BaHOCl (space group P63mc)
functional: HSE06 hybrid DFT
calculated band gap: 6.23 eV

Ca2Mg2TaNbN6 (space group C2), 1:1 superlattice
functional: HSE06 hybrid DFT
formation energy per atom: -1.18 eV atom⁻¹

LaNb2Si2C (space group P4/mmm)
functional: MACE-MPA-0 (machine-learned potential)
c44: 69.15 GPa
max. Γ phonon freq. (computed cell): 459.1 cm-1
VRH Poisson's ratio: 0.287
longitudinal wave speed c_L in a polycrystal: 6.377 km/s
transverse acoustic velocity v_T in polycrystalline form: 3.486 km/s
Debye characteristic temperature from elastic data: 444.3 K

Rb2K2ZnCdPbSn (space group Cm), 1:1 superlattice
functional: DFT (PBEsol)
formation energy per atom: -0.15 eV atom⁻¹

hexagonal Cr2N
functional: DFT-LDA
formation energy per atom: -0.70 eV atom⁻¹
observed: formation enthalpy -27.3 kcal/mol (298 K)

IrGe (space group Pnma)
functional: LAK
reflectance R at λ = 589 nm: 42.31 %
extinction coefficient at 589 nm: 1.966
index of refraction n for 193 nm light: 2.322
extinction coefficient at 193 nm: 2.536

Ba2TaNbO6 (space group P4/mmm), 1:1 superlattice
functional: rSCAN
DOS within ~0.4 eV of E_F: 0.250 states/eV per atom

wurtzite-derived Zn2SbN3
functional: PET-OMat-S (machine-learned potential)
formation energy per atom: 0.10 eV atom⁻¹

ZrScAl (space group P3m1), 4 + 4 superlattice
functional: MACE-MPA-0 (machine-learned potential)
formation energy per atom: -0.34 eV atom⁻¹

YLu (space group P-6m2), 1:1 superlattice
functional: SevenNet-0 (machine-learned potential)
remark: doubtful: it relaxed to a cell whose proportions differ from the given one's by over 8%
mean atomic volume: 31.1 Å^3/atom

Ba6SnGeO2 (space group Pmma), 2:2 superlattice
functional: SOGGA
mean atomic volume: 30.2 Å^3/atom

SnGeSeTe (space group R3m)
functional: WC
remark: doubtful: it includes the strain energy of another functional's geometry
formation energy per atom: -0.26 eV atom⁻¹

UCo2Pt2Sn (space group P-4m2), 2:2 superlattice
functional: DFT (PBEsol)
remark: doubtful
DOS within ~0.4 eV of E_F: 1.395 states/eV per atom
spin polarization near E_F: -51.91 %
largest atomic spin magnetic moment: 1.351 μ_B

Ru3Ir (space group P63/mmc)
functional: r2SCAN meta-GGA
formation energy per atom: -0.06 eV atom⁻¹

ZrPd2Ga (space group P63/mmc)
functional: r2SCAN meta-GGA
mean atomic volume: 17.1 Å^3/atom

AuCu2S2 (space group I4/mmm)
functional: DFT (PBEsol)
mean atomic volume: 16.3 Å^3/atom

Ag2SiSTe2 (space group Cmc21)
functional: r2SCAN meta-GGA
mean atomic volume: 26.9 Å^3/atom

Sr2MnZnO2S2 (space group P3m1)
functional: N12-SX
reflectance R at λ = 589 nm: 12.95 %
index of refraction n for 589 nm light: 2.124
extinction coefficient at 589 nm: 0.000
index of refraction n for 193 nm light: 2.477
extinction coefficient at 193 nm: 0.787

Zr2Mn2Co2SnPb (space group P-4m2), 1 + 1 superlattice
functional: HSE06 hybrid DFT
remark: not the ground state; doubtful: the cells may be in different spin or electronic states, so their differences needn't come from the stated change
magnetic moment: 1.18 μB per atom

YAgTe2 (space group P-3m1)
functional: optB88-vdW
remark: doubtful: it includes the strain energy of another functional's geometry
formation energy per atom: -0.96 eV atom⁻¹

ScInN2 (space group Cmmm), 1 + 1 superlattice
functional: LDA (VWN)
calculated band gap: 1.44 eV

MnFeIr4Co2 (space group Pmmm), 1:1 superlattice
functional: r²SCAN+rVV10
remark: doubtful
Debye characteristic temperature from elastic data: 405.4 K

Na2RhSbSe4 (space group P21/m), 2:2 superlattice
functional: HSE06 hybrid DFT
calculated band gap: 0.80 eV

TaRuSi (space group P-6m2)
functional: mBEEF
formation energy per atom: -0.51 eV atom⁻¹